Calculated properties

Ca4Sb2S (I-42d), (110) surface, ending in Ca (out of CaSb) over Ca, Sb (out of CaSb) and S, from the bulk band edges by HSE06 → electron affinity 0.84 eV
Np(P2S6)2 (I41/a), (100) facet, terminated by PS over S, from the bulk band edges by HSE06 → electron affinity 4.83 eV
Sr3Nb2O8 (R-3m), (01-12) facet, terminated by O over SrO, from the bulk band edges by HSE06 → electron affinity 1.07 eV
C22H24CuN4O4 (P-1), (11-1) surface, ending in O (out of CONH) over half a plane of C2O2H4, 2 C, CH3, CNH (out of CONH) and CH, from the bulk band edges by r2SCAN+rVV10 → electron affinity 4.53 eV
GaMo4Se8 (F-43m), (311) surface, ending in Mo (out of GaMo) over 2 Se and Mo, from the bulk band edges by r2SCAN → electron affinity 3.90 eV
ordered Sr0.25Ca0.75Te (Cmmm), (201) facet, terminated by SrCa3Te4 over SrCa3Te4, from the bulk band edges by HSE06 → electron affinity 2.57 eV
orthorhombic LaS2, (010) facet, terminated by S over La, from the bulk band edges by HSE06 → electron affinity 4.67 eV
HfTi2Ni4Sb4 (I-42m), (101) surface, ending in Ni over TiSb, from the bulk band edges by r2SCAN → electron affinity 3.80 eV